Computed values

compound  symmetry  theory  formation energy [eV per atom]
Cd2Pb3S3Se2  Imm2  r2SCAN+rVV10  -0.53
ClI2Rb3  P-3m1  DFT-PBEsol  -1.75